{"compound": "Ag8Hg3Ge4WTe8S8", "space_group": "P1", "method": "r²SCAN+rVV10", "crystallographic density Dx [g/cm³]": 6.22, "decomposition energy ΔEd (compound minus competing phases) [meV per atom]": 149, "energy of cohesion [eV per atom]": 3.14}